Calculated properties

Ca2NiCu [P2_1/m] by r2SCAN → width of the photon-energy range with hyperbolic dispersion 0.00 eV, mean interband ε″ (800–2500 nm) 27
MoPd4Au [Pmmm] by r2SCAN → width of the photon-energy range with hyperbolic dispersion 0.00 eV, mean interband ε″ (800–2500 nm) 54
La2Au3Zn4Ga [P-4m2] by r2SCAN → width of the photon-energy range with hyperbolic dispersion 0.00 eV, mean interband ε″ (800–2500 nm) 42
Sr2Pd3PtIn4 [P-4m2] by r2SCAN → width of the photon-energy range with hyperbolic dispersion 0.00 eV, mean interband ε″ (800–2500 nm) 39
Cu2AgAu2Al2 [C2/m] by r2SCAN → width of the photon-energy range with hyperbolic dispersion 0.00 eV, mean interband ε″ (800–2500 nm) 45
AgGa7Al3 [P3m1] by r2SCAN → width of the photon-energy range with hyperbolic dispersion 0.00 eV, mean interband ε″ (800–2500 nm) 116
Ca2Ir2ZnIn3 [Cm] by r2SCAN → width of the photon-energy range with hyperbolic dispersion 0.00 eV, mean interband ε″ (800–2500 nm) 31
body-centered tetragonal In by r2SCAN → width of the photon-energy range with hyperbolic dispersion 0.00 eV, mean interband ε″ (800–2500 nm) 33
SrAgZn2In [Imm2] by r2SCAN → width of the photon-energy range with hyperbolic dispersion 0.00 eV, mean interband ε″ (800–2500 nm) 31
Ca6ZnGa5 [Cmmm] by r2SCAN → width of the photon-energy range with hyperbolic dispersion 0.00 eV, mean interband ε″ (800–2500 nm) 14
Y2Ag5 [Ibam] by r2SCAN → width of the photon-energy range with hyperbolic dispersion 0.00 eV, mean interband ε″ (800–2500 nm) 40
Zr3NbRu2 [P4/mmm] by r2SCAN → width of the photon-energy range with hyperbolic dispersion 0.00 eV, mean interband ε″ (800–2500 nm) 40